gaseous AlEtCl2, name: dichloro(ethyl)aluminium by binary-encounter-Bethe (BEB) theory on Hartree-Fock orbitals with an ωB97M-V threshold (remark: not checked against measurements) -> electron-impact TICS at 100 eV 13.6 Å², electron-impact TICS at 200 eV 10.5 Å², electron-impact TICS at 500 eV 6.02 Å², electron-impact TICS at 1000 eV 3.61 Å²
gaseous SF2Cl, name: chlorodifluorosulfur by binary-encounter-Bethe (BEB) theory on Hartree-Fock orbitals with an ωB97M-V threshold (remark: not checked against measurements) -> electron-impact TICS at 100 eV 7.59 Å², electron-impact TICS at 200 eV 6.42 Å², electron-impact TICS at 500 eV 3.97 Å², electron-impact TICS at 1000 eV 2.46 Å²